First-principles data

SevenNet-l3i5 (machine-learned potential) predicts that CsLaS2 (No. 194) (remark: without LO-TO splitting) has a maximum zone-center phonon frequency (no LO-TO splitting) of 229 cm⁻¹.

HSE06 hybrid DFT predicts that LiCu2BiS4 (No. 121) has a lowest ω_opt(Γ) (< 0 if imaginary) of 69.08 cm⁻¹.